DFT results

r²SCAN+rVV10 run on OH-terminated amorphous SiO2 (4.1 OH nm⁻²), reaction O-H* + ZrCp(NMe2)3 → O-Zr(NMe2)3* + CpH (ZrCp(NMe2)3 = (cyclopentadienyl)tris(dimethylamido)zirconium), in-plane cell area 1.45 nm² (remark: includes a surface proton's move; one patch of a glass that a learned potential made; the slab has a lower form) finished: d(Zr–O) of the new bond in the product = 2.44 Å